Calculated properties

Within PBE0-D3(BJ)//ωB97X-D3(BJ), the gas-phase dissociative electron attachment e⁻ + GaMe2(PH3) → GaMe(PH3)⁻ + CH3 (remark: not checked against measurements; a structure keeps a stray imaginary mode) is found to have a 0 K thermochemical limit for the reaction of 1.57 eV.

the gas-phase ion-pair formation e⁻ + BCl2(OSiH3) → BCl2⁺ + SiH3O⁻ + e⁻ was studied in PBE0-D3(BJ)//ωB97X-D3(BJ) (remark: not checked against measurements), where its 0 K thermochemical limit for the reaction equals 10.58 eV.